First-principles data

Task: estimate the r2SCAN meta-GGA result for ordered ScSi$_{1.5}$Ge$_{0.5}$ (R-3m).
Answer: c-axis resistivity–mean free path product 10.13 10⁻¹⁶ Ω m²

Q: What does DFT (PBEsol) give for Hf$_{5}$Au (Cmmm)?
A: The θ$_{D}$ from elastic constants is 192.8 K.